First-principles data

| compound | theory | remark | result |
|---|---|---|---|
| P-4m2 Si3Ge(110) [diamond structure (100)] on P42/nmc Zn3P2(001) | r2SCAN+rVV10 | - | interfacial work of separation 1.51 J/m^2; shortest nearest-neighbour distance across the interface 2.21 Å; dipole potential step across the interface 0.06 eV |
| Pm-3m PrHg(100) on Cm InGa3N4(010) [wurtzite (11-20)] | r2SCAN+rVV10 | this method failed a lab check: work of separation | interfacial work of separation 2.99 J/m^2 |